At the r2SCAN+rVV10 level, the (001) surface of RhBi₂ in P2₁/c shows a workfunction of 4.4 eV. At the DFT (r2SCAN) level, the (100) surface of YFeC in P4₂/mmc shows a workfunction of 2.9 eV. According to DFT (r2SCAN), the (011) surface of VMo in Imma has a workfunction of 3.8 eV. According to DFT (r2SCAN), the (0001) surface of NaLiGaGe in P3̄m1 has a workfunction of 2.4 eV. At the DFT (r2SCAN) level, the (310) surface of γ′-Fe₄N shows a workfunction of 4.1 eV. At the DFT (r2SCAN) level, the (100) surface of MnCu₄Sn in F4̄3m shows a workfunction of 4.0 eV. According to DFT (r2SCAN), the (0001) surface of D019 TiCo3 in P63/mmc has a workfunction of 5.0 eV. At the DFT (r2SCAN) level, the (100) surface of Rh₂WO₆ in P4₂/mnm shows a workfunction of 6.0 eV.